Calculated properties

Within r²SCAN molecular dynamics, one impact of a neutral 6.8 eV Xe atom on uncovered Pt(111) substrate (incident at 30° from the normal, on a line that passes 0.61 Å from Pt at the top and 0.42 Å from Pt 2.3 Å below the top, slab at 0 K, depths below the host's highest atom, negative above it) (remark: one trajectory, not a mean) is found to have a substrate kinetic energy Ek at 1.3 fs of 0.00 eV, a substrate kinetic energy Ek at 24 fs of 0.00 eV, a substrate kinetic energy Ek at 44.4 fs of 0.00 eV, a substrate kinetic energy Ek at 65 fs of 0.00 eV, a substrate kinetic energy Ek at 86.6 fs of 0.06 eV and a substrate kinetic energy Ek at 113.2 fs of 1.10 eV.